Calculated properties

compound & system & functional & remark & Morse-estimated fundamental ν$_{01}$ [1/cm] \\
\hline
α-cristobalite SiO$_2$(101) surface with 4.9 single silanol groups per nm² & band of the O-H stretch of weakly hydrogen-bonded OH bonded to Si (the lower in wavenumber of 2 such; one mode per cell) at the reacting site before the step O-HfBr3* + H → O-HfBr2* + HBr (earlier: HfBr4 binds at O-H and loses Br as HBr), 1.6 nm² cell & r2SCAN+rVV10 & such values missed their lab check in r2SCAN+rVV10; rough for a hydrogen-bonded group & 3408 \\
AlN(10-10), with one OH on each top Al and one H on each top N & band of the O-H stretch of weakly hydrogen-bonded OH bonded to Al and Mo (one mode per cell) at the reacting site after the step O-H* + MoO2Cl2 → O-MoO2Cl* + HCl, 0.9 nm² cell & r2SCAN+rVV10 & the product may have lower forms; rough for a hydrogen-bonded group & 3500 \\
H$_2$S/zb-ZnS(110) (one molecule per top-layer Zn, 1/3 dissociated into SH and H) & band of the S-H stretch of hydrogen-bonded SH2 bonded to Zn (the lower in wavenumber of 2 such; one mode per cell) at the reacting site before the step S-H* + HfCl4 → S-HfCl3* + HCl, 1.2 nm² cell & r2SCAN+rVV10 & rough for a hydrogen-bonded group & 1879 \\
β-Si3N4(0001) with 6.0 NH2 and 6.0 NH per nm² & band of the N-H stretch of hydrogen-bonded NH2 bonded to Hf and Si (one mode per cell) at the reacting site before the step N-HfCl(NH2)2* + NH3 → N-Hf(NH2)3* + HCl (earlier: HfCl4 binds at N-H and loses Cl as HCl, then NH3 replaces the grafted group's Cl with NH2, releasing HCl (twice)), 1.5 nm² cell & r2SCAN+rVV10 & such values missed their lab check in r2SCAN+rVV10; rough for a hydrogen-bonded group & 2980 \\